crystal & symmetry & case & functional & remark & spin-up minus spin-down electron count in the atom's Voronoi cell [electrons] \\
\hline
monoclinic HfO2 & P21/c & Sn on Hf's site next to interstitial O, charge -1, spin 1/2, about C1 symmetry, nucleus: Hf with 8 O at 2.05 to 2.33 Å, 2.18 Å from the atom with the most spin & PBEsol on HSE06 geometries & this charge is never the stable one & -0.009 \\